Computed values

Ca$_2$Pt$_3$Si$_5$ in Ibam by r2SCAN => bulk modulus 132 GPa
MgCd3Te4 in Amm2 by r2SCAN+rVV10 => bulk modulus 42 GPa